Calculated properties

compound; space group; case; theory; result
InGaSe2; R3m; +3.6% uniaxial strain along [11-20], other dimensions held; PBE+D3(BJ); "mean distance to the nearest neighbour 2.576 Å; shortest distance from Ga to its first shell of neighbours 2.521 Å; longest distance from Ga to its first shell of neighbours 2.625 Å"
niobium disulfide (NbS2); -; atomically thin sheet; PBE; "mean distance to the nearest neighbour 2.483 Å; height between the outermost atoms 3.123 Å; lattice constant a 3.344 Å; mean distance from the Nb site to its 6 nearest neighbours 2.483 Å"